Computed values

AlB4N5 (space group No. 82), (001) in-plane biaxial strain of +1.5% | PBEsol (remark: without LO-TO splitting) | highest optical phonon frequency at Γ: 1012 1/cm
Fe2P-type Pt2Ge (space group No. 189) | PET-OMat-S (machine-learned potential) | volume: 15.9 Å^3/atom
Li2Mg2TlGaO6 (space group C2), +0.75% biaxial strain in the (001) plane | HSE06 | calculated electronic band gap: 3.06 eV
BaAg2ZnSn (space group No. 44) | LDA | electronic DOS in a window of about ±0.2 eV centered on the Fermi energy: 0.369 states/eV per atom
CsRbSe (space group No. 131) | PBEsol | cell length a: 5.767 Å | cell parameter along the c axis: 8.138 Å | density: 3.648 g/cm^3 | average distance from each atom to its closest neighbor: 3.529 Å
KAgGeCl6 (space group No. 216) | PBEsol | E_form: -0.95 eV atom⁻¹
Bi4TeSe5 (space group No. 8) | r2SCAN+D3(BJ) | density: 7.498 g/cm^3 | average distance from each atom to its closest neighbor: 2.911 Å | cell length a: 20.03 Å | length of lattice vector b: 4.181 Å | cell parameter along the c axis: 7.237 Å | interaxial angle β in the conventional cell: 97.00 degrees
AuGa2AlSb4 (space group No. 12) | PBEsol | E_form: 0.03 eV atom⁻¹